Calculated properties

| Crystal | Symmetry | Case | Method | Remark | Result |
|---|---|---|---|---|---|
| the gas-phase dissociative electron attachment e⁻ + 1-C4H8 → CH3CH2CHCH + H⁻ | - | parent molecule: 1-butene | B2GP-PLYP-D3(BJ)//ωB97X-D3(BJ) | not checked against measurements | thermodynamic threshold (T = 0 K) 4.15 eV |
| amorphous InGaZnO4 of low density (5.24 g/cm³) | - | O atom (neighbours Ga at 1.86 Å (which has 4 O), In at 2.08 Å (4 O), In at 2.12 Å (5 O); 2.5 Å from the defect) at an O vacancy (charge +1; the missing O was bonded to 1 In and 2 Zn; nearest metals Zn at 2.0 Å, In at 2.2 Å, Zn at 2.9 Å, Ga at 3.1 Å and Ga at 3.3 Å) | r²SCAN | not checked against measurements; a learned potential made the glass; it may ionize in a larger cell; this form is never the stable one in HSE06 | ¹⁷O isotropic hyperfine coupling constant -110 MHz; principal value of A(¹⁷O) with the smallest magnitude -104 MHz; intermediate-magnitude principal component of the oxygen-17 hyperfine interaction -105 MHz; ¹⁷O HFC tensor principal value of greatest magnitude -121 MHz |
| β-Ga2O3 (C2/m) with substitutional Ce_Ga at a concentration of 1.6×10²¹ cm⁻³ (4.17% of Ga sites) | - | r2SCAN cell dimensions of the dopant-free crystal, periodic neutral dopants on 6-coordinate sites with O ligands, local point group m, spin-orbit effects excluded | LAK on r2SCAN geometries | the same calculation in HSE06 missed its lab check; dopant states pin the Fermi level, so the carrier count is an estimate | optical band gap widening of the undoped host with the same number of electrons in the rigid-band model 0.367 eV; optical mass m_opt of the unperturbed host bands filled to the same electron concentration 0.321 m₀; unscreened free-carrier plasma energy from rigid filling of the undoped host's conduction bands to the same electron concentration 0.826 eV |
| 4H-SiC | P6_3mc | Rh dopant on a Si site, hexagonal Si site, spin moment 0 μB in charge state +1 and 1 μB in charge state 0 | r2SCAN + one-dimensional multiphonon theory with HSE06 coupling | other routes probably dominate; such values missed their lab check badly, and real capture can be far faster | direct multiphonon hole capture cross-section at 300 K, charge state 0 2.4e-22 cm² |
| gaseous HfCl3(Me-amd)⁻ | - | doublet, anion of: trichloro(N,N'-dimethylacetamidinato)hafnium | ωB97X-D3(BJ) | - | min. Hf-Cl distance (centre to ligand) 2.405 Å; max. central atom-ligand distance d(Hf-Cl) 2.455 Å; centre-to-ligand Hf–N distance 2.077 Å; minimum Cl-Hf-Cl angle 95 °; maximum Cl-Hf-Cl angle 107 °; narrowest Cl–Hf–N angle 90 ° |
| SrCo2Al9 | P6/mmm | r2SCAN structure | GGA-PBEsol | - | Fermi velocity averaged over the Fermi surface 7.29 ×10⁵ m/s |
| perovskite polymorph of SrZrO3 | - | (111)-oriented film under +2% biaxial strain, space group P21/c, pseudocubic axes with a ≤ b ≤ c, single domain, 0 K, constant strain | LDA | not checked against measurements | large-signal out-of-plane permittivity over ±1 MV/cm 33.8; induced OOP polarization at a bias field of 1 MV/cm 2.90 μC/cm2; dielectric energy storage density under a field of 1 MV/cm perpendicular to the film 1.47 J/cm³ |
| an isolated pair of neutral Ne and K atoms | - | lowest electronic state found, spin-unrestricted | scalar-relativistic r2SCAN | - | net unpaired electron count at an internuclear distance of 2.8 Å 1; net unpaired electron count at an internuclear distance of 3 Å 1 |
| bare Mo(110) | - | ordered monolayer of the carboxylic acid C12H24O2 (R-COOH → RCOO* + ½ H2, R = undecyl) | optB88-vdW on rev-vdW-DF2 geometries | this kind of calculation missed its lab check; at one density or more, a carboxylate has bent over, and binds through its carbon too | surface coverage that minimizes the energy per molecule (out of 3.58, 4.09 and 4.77) 3.58 molecules/nm² |
| ethanethiol adsorbed on clean Co(0001) | - | coverage 1.19 × 10¹⁴ cm⁻², molecular state | r2SCAN+rVV10 | at best metastable, as a reacted form is lower in r2SCAN+rVV10 | closest bonding distance of adsorbate S to surface Co 2.19 Å; largest change in S-C bond length on adsorption 0.018 Å; largest change in S-H bond length on adsorption 0.018 Å |
| gas-phase addition pathway from MoO2I2 + NH3 to MoO(NH2)(OH)I2 | - | - | ωB97X-D3(BJ) | - | entropy of the singlet transition state relative to the separated reactants at 298 K and 1 bar -150.9 J/(mol K); ΔE_ZPE (singlet TS minus separated reactants) -1.4 kJ mol⁻¹ |
| lone Ni adatom on free-standing Cairo-pentagonal monolayer PdSe2 | - | - | rev-vdW-DF2 | - | most stable charge state for EF at midgap 0.00 e |
| electron-induced loss of a singly charged hydrogen cation from gas-phase HOCl leaving neutral ClO and 2 free electrons | - | - | ωB97M-V//ωB97X-D3(BJ) | not checked against measurements | thermodynamic threshold (T = 0 K) 17.43 eV |
| O interstitial in amorphous In-Ga-Zn-O (In:Ga:Zn = 5:1:6) | - | at a site where it rests at charge 0 as a peroxide ion, with O bonded to Zn at 2.00 Å, In at 2.18 Å, and O bonded to Zn at 2.05 Å, In at 2.20 Å, In at 2.34 Å | HSE06 (relaxed in HSE06) | a learned potential made the glass; not checked against measurements, and a related check on crystals missed; the RPA puts such levels lower in energy; one site in one model; includes a lasting rearrangement of the glass | (0/2-) level's depth below the conduction band minimum 0.95 eV |
| amorphous indium gallium oxide with an atomic In:Ga ratio of 3:1 | - | In atom (bonded to 5 O; 3.87 Å from the defect) at interstitial H (charge -1; as a hydroxyl; nearest metals In at 2.7 Å, In at 2.7 Å, In at 2.7 Å, In at 2.8 Å and In at 2.9 Å) | LAK on r2SCAN geometries | such values missed their lab check, which had only other elements; a learned potential made the glass; it may ionize in a larger cell; metals trap two of the electrons, and in HSE06 such forms are almost never as stable as charge +1 | quadrupole coupling constant C_Q of ¹¹⁵In -142 MHz |
| gaseous CF2Cl | - | name: chlorodifluoromethyl radical | ωB97X-D3(BJ) | - | Hirshfeld partial charge on carbon 0.12 e; Hirshfeld charge on each F atom -0.06 e; Hirshfeld partial charge on chlorine 0.00 e; Hirshfeld spin population ρ_spin(C) 0.64; Hirshfeld spin population per F atom 0.10; Hirshfeld spin population ρ_spin(Cl) 0.15 |
| t-ZrO2 (space group P42/nmc) co-doped with 6.25% Ga and 6.25% Sc on cation sites plus 3.12% compensating V_O per O site | - | cell and ions relaxed to zero stress, single Zr28Ga2Sc2O62 SQS cell | HSE06 on r2SCAN+rVV10 geometries | not checked against measurements; the polar phase is strongly distorted | ΔE_HOMO relative to the polar Pca2_1 phase, aligned at the anions -0.06 eV; conduction-band-minimum shift from the polar Pca21 phase's value, anion-aligned 0.10 eV |
| SrAg2Ge2 | I4/mmm | r2SCAN structure | r2SCAN + Boltzmann transport with a constant mean free path | this method missed its lab check; a component's sign depends on the scattering that is assumed; the bands' parts of the mean Hall coefficient nearly cancel, so unequal scattering could change even its sign | ordinary Hall coefficient for B ∥ a and ωcτ ≪ 1 at 295 K (RH < 0 for electrons) 0.183 ×10⁻¹⁰ m³/C; ordinary part of the weak-field Hall coefficient at 295 K for H//c (RH < 0 if electron-like) -0.624 ×10⁻¹⁰ m³/C; ordinary Hall coefficient R0 in the weak-field limit at 295 K, averaged over directions (negative for electron-like carriers) -0.086 ×10⁻¹⁰ m³/C |
| non-crystalline HfO2 confined between the (001) faces of two TaN electrodes | - | model's 7 Ta atoms bonded to five N, one O and one Ta in the electrode in a stack | PBEsol on r2SCAN geometries | atoms' shifts narrowly missed their lab check; one small model of the interface | mean Ta 4f binding energy minus its electrode-interior mean in the initial-state picture -0.08 eV; minimum Ta 4f initial-state CLS with respect to the average line position in the electrode interior -0.14 eV; maximum initial-state Ta 4f core-level shift relative to the mean line inside the electrode -0.03 eV |
| aqueous cleavage of the Sn-O bond of Sn(CH3)(OH)2-OSn(OH)2CH3 (a cluster model of a tin-oxo resist) by HF2⁻ | - | 3 additional explicit waters, etchant concentration 1 mol/L, via initial coordination of the entering group to the metal | ωB97M-V/C-PCM//B3LYP-D4 | this method missed its lab check; includes the metal's uptake of water; the metal may hold too few waters; forms with a further bridge, which can be much lower, were left out | G(TS4) − G(separated reactants) for Sn-O cleavage at 25 °C -30.6 kJ mol⁻¹; G_rel of the product complex (25 °C, reference: infinitely separated reactants) -51.8 kJ mol⁻¹ |
| AlMe3 adsorbed on a free monolayer of WS2 | - | coverage 0.72 × 10¹⁴ cm⁻², molecular state | r2SCAN+rVV10 | - | adsorbate net charge from Bader analysis 0.01 e; adsorption-induced change in vacuum level, ΔE_vac 0.22 eV |
| OsAl | Pm-3m | Cl dopant on an Os site | GGA-PBEsol | not checked against measurements | relative formation energy of Cl (most stable site = 0) under extreme Os-rich conditions, at which a native defect forms at no energy cost 0.33 eV; relative formation energy of Cl (most stable site = 0) under extreme Al-rich conditions, at which a native defect forms at no energy cost 0.00 eV; E_f − E_f,min for Cl sites at mid-range chemical potentials 0.00 eV |
| gaseous MoBr(CO) | - | name: bromo(carbonyl)molybdenum | ωB97M-V//ωB97X-D3(BJ) | not checked against measurements | vertical ionization energy 8.25 eV; adiabatic ionisation potential (AIP) 7.89 eV; vertical electron affinity 1.11 eV; EA_ad 1.39 eV; anion vertical detachment energy 1.73 eV |
| gaseous SbOF3 | - | name: trifluorooxoantimony | ωB97X-D3(BJ) | - | zero-point vibrational energy (ZPVE) 0.250 eV; smallest harmonic wavenumber 175 cm⁻¹; highest vibrational frequency in the harmonic approximation 903 cm⁻¹ |